{"compound": "Re–Tl pair (neutral atoms, isolated)", "system": "lowest-lying state found, rV(r)/(Z_1Z_2) in atomic units", "method": "scalar-relativistic r²SCAN", "remark": "not checked against measurements", "interatomic screening function at 1 Å separation": 0.00395, "interatomic screening function at 1.1 Å separation": 0.00277}
{"compound": "Al(NMe2)3 adsorbed on Si(111), with one H on each top Si atom", "system": "coverage 0.87 per nm², intact", "method": "HSE06-D3//r²SCAN+rVV10", "remark": "not checked against measurements; counts from the monomer, though the vapour can be largely dimers", "E_ads (negative for stable adsorption) [eV]": -0.76}
{"compound": "an extra Mo atom in amorphous Ta3N5", "system": "mean over cells' lowest sites", "method": "DD-PBE0 on r²SCAN geometries", "remark": "not checked against measurements; a learned potential made the glass; charge or spin leaves the guest in some cells; a charge between them is left out, as it didn't stay on the guest", "(+2/0) transition level above the valence band [eV]": 1.61}
{"compound": "planar-constrained hexagonal h-AlN with 16.7% of the cations replaced by Mg and 16.7% by Hf", "system": "+2% biaxial strain relative to the wurtzite phase's (0001) plane, one Al₃₂Mg₈Hf₈N₄₈ SQS cell", "method": "HSE06 on r²SCAN+rVV10 geometries", "remark": "not checked against measurements", "ΔE relative to the wurtzite film [meV per formula unit]": 139.1}
{"compound": "a-GaZnO (Ga:Zn = 2:1)", "system": "Ga atom (bonded to 4 O; 2.80 Å from the defect) at an O vacancy holding two H (charge 0; as two H on metals; the missing O was bonded to 2 Ga and 1 Zn; nearest metals Ga at 2.0 Å, Zn at 2.0 Å, Ga at 2.3 Å, Ga at 3.2 Å and Ga at 3.2 Å)", "method": "DFT (r2SCAN)", "remark": "such values missed their lab check; a learned potential made the glass", "⁷¹Ga quadrupolar coupling constant C_Q [MHz]": -19.2, "asymmetry parameter η of the electric field gradient tensor": 0.65}
{"compound": "bare GaAs(110)", "system": "etch step *AsH2 + *AsH → *As + AsH3(g) (AsH3 forming from AsH2 and a neighbouring AsH; once the site has reacted with 3 HCl), 1.35 nm² cell", "method": "HSE06-D3(BJ)//r²SCAN+rVV10", "remark": "its k-points omit Γ, so the gap may be too wide", "computed thin-slab energy gap at the reaction saddle point, taking surface states into account [eV]": 2.02}
{"compound": "normal spinel MgAl₂O₄", "system": "Zr incorporated on the Al sublattice", "method": "hybrid DFT (HSE06)", "remark": "this method missed its lab check", "highest stable defect charge state [e]": 1, "lowest stable charge state q [e]": -1}
{"compound": "Ge dangling bond back-bonded to three Ge atoms near the HfO₂/Ge(001) interface", "system": "0.7 Å into the Ge from interface 2, the lower (001) face of Ge against HfO2, total charge 0, reaction: Ge-H + HF → Ge-F + H2", "method": "HISS", "remark": "one path at one site in one model; an end point may not be fully relaxed; more than one step, with one saddle converged; HSE06 and r2SCAN have different tops; not checked against measurements", "transition state (TS) energy with the non-interacting neutral passivated defect and HF gas molecule as the reference [eV]": 0.48}
{"compound": "interstitial O in amorphous In-Ga-Zn oxide (In:Ga:Zn = 3:2:1)", "system": "at a site where it rests at charge 0 as a peroxide ion, with O bonded to In at 2.28 Å, In at 2.43 Å, In at 2.49 Å, and O bonded to In at 2.14 Å, In at 2.20 Å, In at 2.43 Å", "method": "DFT (r2SCAN)", "remark": "a learned potential made the glass; not checked against measurements, and a related check on crystals missed; a single hole may be bound too weakly; one site in one model; a lower form of another sort isn't counted; the holes would rather be in the valence band", "(-1/-2) double acceptor level below the conduction band [eV]": 1.34, "(-1/-2) double acceptor level above the valence band [eV]": -0.01}
{"compound": "a-InGaO (In:Ga = 1:1)", "system": "pristine, quenched model 5", "method": "HSE06 ΔSCF on r²SCAN geometries", "remark": "such values missed their lab check; a learned potential made the glass", "shift in mean XPS binding energy difference (O 1s − In 3d), referenced to crystalline In₂O₃ [eV]": 0.13, "shift in the mean binding-energy separation (O 1s minus Ga 2p) with respect to crystalline β-Ga₂O₃ [eV]": -0.45}
{"compound": "Ru(0001) slab with an ordered (2×2) overlayer of O adatoms in threefold hcp positions (¼ monolayer)", "system": "W atom (bonded to O and 4 Cl, and to O of the surface) of intact adsorbed WOCl4, adsorption density 0.99 nm⁻²", "method": "PBEsol ΔSCF on r²SCAN+rVV10 geometries", "remark": "its lab check passed, but had no case like this; its calibration, in a metal, may not carry over; at best metastable, as a reacted form is lower; less sure for a transition metal in a compound", "W 4f7/2 binding energy (referenced to the Fermi level, calibrated to one measured line) [eV]": 33.12}
{"compound": "HCl* dissociation to Cl* + H* on Si-terminated Mo₃Si(110) at a preadsorbed O density of 11.8 nm⁻²", "system": "slab area 1.35 × 10⁻¹⁴ cm² per cell", "method": "harmonic transition-state theory on optB88-vdW//rev-vdW-DF2", "remark": "the same calculation in rev-vdW-DF2 missed its lab check on clean surfaces' barriers; the layer has a lower arrangement that the search missed; the surface itself rearranges", "log10(reaction probability per collision from the gas) at 300 °C, site blocking by the layer ignored": -5.0}
{"compound": "amorphous 1:3:2 indium-gallium-zinc oxide", "system": "Ga atom (bonded to 4 O; 3.78 Å from the defect) at interstitial H (charge +1; as a hydroxyl; nearest metals Ga at 2.4 Å, Zn at 2.6 Å, Ga at 2.7 Å, Ga at 2.9 Å and Zn at 3.0 Å)", "method": "DFT (r2SCAN)", "remark": "such values missed their lab check; a learned potential made the glass", "⁷¹Ga quadrupolar coupling constant C_Q [MHz]": 15.5, "asymmetry parameter η of the electric field gradient tensor": 0.63}
{"compound": "diamond-cubic Ge", "space_group": "Fd3̄m", "system": "Cu substitutional, at the measured lattice, charge -2, spin 1/2, about Cs symmetry, nucleus: Ge with 1 Cu at 2.35 Å and 3 Ge at 2.44 to 2.46 Å, with the most spin", "method": "hybrid DFT (HSE06)", "remark": "probably depends on the cell's size; sensitive to the k-mesh; the isotropic part lacks core polarization", "isotropic ⁷³Ge hyperfine constant [MHz]": -91.2, "⁷³Ge anisotropic hf coupling A_aniso (A∥ = A_iso + 2A_aniso) [MHz]": -9.98}
{"compound": "zinc-blende GaP", "space_group": "F-43m", "system": "Mg on Ga's site next to a vacancy of P, charge -1, spin 1/2, about Cs symmetry, nucleus: Ga with 3 P at 2.38 to 2.46 Å, 3.62 Å from the atom with the most spin, mean of 2 alike", "method": "PBEsol on HSE06 geometries", "remark": "the isotropic part lacks core polarization", "gallium-69 contact hyperfine constant [MHz]": 325, "Ga-69 dipolar hyperfine constant A_dip (A∥ = A_iso + 2A_dip) [MHz]": 8.89}
{"compound": "NH₂/NH-terminated β-Si₃N₄(0001) (6.0 NH₂ nm⁻², 6.0 NH nm⁻²)", "system": "band of the symmetric N-H stretch of weakly hydrogen-bonded NH2 bonded to Si (one mode per cell) at the reacting site after the step N-H* + RuCp2 → N-Ru(C5H5)* + CpH, computational cell 1.5 nm² in area", "method": "HSE06-D3(BJ)", "remark": "the product may have lower forms", "average bond length for the stretching mode [Å]": 1.009}